At the transition-state theory on ωB97M-V//r²SCAN+rVV10 level, the reaction O-[C3H9Si]* + RuCp2 → O-Ru(C5H5)* + [C3H9Si]C5H5 (RuCp2 = bis(cyclopentadienyl)ruthenium) at a full inhibitor layer of (dimethylamino)trimethylsilane (bound by SiMe3(NMe2) + H* → SiC3H9* + C2H7N; 2.8 per nm²), less one molecule per cell, on amorphous SiO2 with 4.1 OH per nm² (1.45 nm² cell, gas at 10 Pa) (remark: not checked against measurements; a higher saddle may lie on the way; an unconfirmed saddle; one patch of a glass that a learned potential made; the slab has a lower form; with estimated vibrations) shows a log10 of the net turnover frequency in s⁻¹ at 150 °C, neglecting competing reactions of -41.5, a log10 of the net turnover frequency in s⁻¹ at 250 °C, neglecting competing reactions of -33.8 and a log10 of the net turnover frequency in s⁻¹ at 350 °C, neglecting competing reactions of -28.5.
At the transition-state theory on HSE06-D3(BJ)//r²SCAN+rVV10 level, the reaction C5H9O2* + H2 → tBuCOOH + H* at a full inhibitor layer of pivalic acid (bound by tBuCOOH + NH2* → C5H9O2* + NH3; 3.4 per nm²) on amorphous Si3N4 with 4.3 NH2 and 4.3 NH per nm² (1.16 nm² cell, gas at 10 Pa) (remark: r2SCAN+rVV10 missed its lab check on layers' densities and losses; a higher saddle may lie on the way; its edge-sharing tetrahedra may be unusually reactive; one patch of a glass that a learned potential made; the loss may only thin the layer; the slab has a lower form) shows a log10 of the net turnover frequency in s⁻¹ at 150 °C, neglecting competing reactions of -20.8, a log10 of the net turnover frequency in s⁻¹ at 250 °C, neglecting competing reactions of -16.5, a log10 of the net turnover frequency in s⁻¹ at 350 °C, neglecting competing reactions of -13.5 and a log10 of the net turnover frequency in s⁻¹ at 450 °C, neglecting competing reactions of -11.4.
According to transition-state theory on optB88-vdW//r²SCAN+rVV10, the reaction RuCp2 → C10H9Ru* + H* (by C-H scission; RuCp2 = bis(cyclopentadienyl)ruthenium) at a full inhibitor layer of trimethoxy(propyl)silane (bound by Si(nPr)(OMe)3 → SiC6H15O3* + ½ H2; 1.9 per nm²) on pristine Ru(0001) (1.57 nm² supercell, gas pressure 10 Pa) (remark: not checked against measurements; assumes that the H is carried off; the inhibitors move aside, over an unknown barrier; with estimated vibrations) has a log10 of the net turnover frequency in s⁻¹ at 150 °C, neglecting competing reactions of -4.0, a log10 of the net turnover frequency in s⁻¹ at 250 °C, neglecting competing reactions of -3.3 and a log10 of the net turnover frequency in s⁻¹ at 350 °C, neglecting competing reactions of -2.8.
According to transition-state theory on r²SCAN+rVV10, the reaction Hf(NMe2)4 → C8H23HfN4* + H* (by C-H scission; Hf(NMe2)4 = tetrakis(dimethylamido)hafnium) at a full inhibitor layer of trimethoxy(phenyl)silane (bound by SiPh(OMe)3 → SiC9H13O3* + ½ H2; 1.3 per nm²), less one molecule per cell, on pristine W(110) (1.48 nm² supercell, gas pressure 10 Pa) (remark: not checked against measurements; with estimated vibrations) has a log10 of the net turnover frequency in s⁻¹ at 150 °C, neglecting competing reactions of 4.1, a log10 of the net turnover frequency in s⁻¹ at 250 °C, neglecting competing reactions of 4.1 and a log10 of the net turnover frequency in s⁻¹ at 350 °C, neglecting competing reactions of 4.0.
According to transition-state theory on rev-vdW-DF2//r²SCAN+rVV10, the reaction MoO2Cl2 → MoO2Cl* + Cl* at a full inhibitor layer of aniline (bound by aniline → aniline*; 0.9 per nm²) on a-Al2O3 with 7.2 F/nm² (1.11 nm² supercell, gas pressure 10 Pa) (remark: not checked against measurements; from a constrained structure, not a true saddle; in the adsorbed product the ligand only bridges to the surface; one patch of a glass that a learned potential made; the constraint may raise the top; the product can fall back, so it assumes a further step that takes 1 s; the slab has a lower form; with estimated vibrations) has a log10 of the net turnover frequency in s⁻¹ at 250 °C, neglecting competing reactions of -10.0, a log10 of the net turnover frequency in s⁻¹ at 400 °C, neglecting competing reactions of -10.8 and a log10 of the net turnover frequency in s⁻¹ at 550 °C, neglecting competing reactions of -11.2.
According to transition-state theory on HSE06-D3(BJ)//r²SCAN+rVV10, the reaction HfCl4 → HfCl3* + Cl* on OH-terminated monoclinic HfO2(-111) (2.3 terminal and 2.3 bridging OH nm⁻²) (1.31 nm² supercell, gas pressure 10 Pa) (remark: r2SCAN+rVV10 missed its lab check on sticking probabilities; a higher saddle may lie on the way; other bonds change too; the product can fall back, so it assumes a further step that takes 1 s) has a log10 of the net turnover frequency in s⁻¹ at 150 °C, neglecting competing reactions of -1.4, a log10 of the net turnover frequency in s⁻¹ at 250 °C, neglecting competing reactions of -1.2, a log10 of the net turnover frequency in s⁻¹ at 350 °C, neglecting competing reactions of -1.1 and a log10 of the net turnover frequency in s⁻¹ at 450 °C, neglecting competing reactions of -1.0.